First-principles data

lutetium indium gallium nitride LuInGa2N4 (space group No. 156)
functional: WC
formation energy from the elements: -0.76 eV/atom

Al3PAs2 (space group No. 119)
functional: PBEsol
formation energy from the elements: -0.48 eV/atom

Al5N2P2As (space group No. 160)
functional: r²SCAN+SOC
formation energy from the elements: -0.69 eV/atom

Cd2Mg2SSe2Te (space group No. 38)
functional: PBEsol
formation energy from the elements: -0.82 eV/atom